Simulation summary

Formula; System; Functional; Remark; E_seg vs. substitutional solute in bulk Cu (E_seg < 0: segregation favored) [eV]
fcc Cu Σ27(115)[1-10] symmetric tilt grain boundary with a solute Si atom; solute swapped for a Cu atom 3.1 Å from the plane of the boundary, one per 1.00 nm² of boundary area; r2SCAN; this method missed its lab check; -0.07